Computed values

Formula, Case, Theory, Remark, Alloy formation energy referenced to the corresponding Pt3SeS5 and Pd3SeS5 sheets [meV atom⁻¹]
Pd2PtSeS5, freestanding sheet, DFT-PBEsol, doubtful: the cell and its end members may not have kept one structure, 0.037
PdPt2SeS5, sheet, hybrid DFT (HSE06), doubtful: it includes the strain energy of another functional's geometry, 0.951